DFT results

Sn₃SiO₈ in Cmmm, #65, Pmmm order with 50% unlike pairs
functional: DFT-PBE
energy per atom referenced to the Immm atomic arrangement: -13.31 meV per atom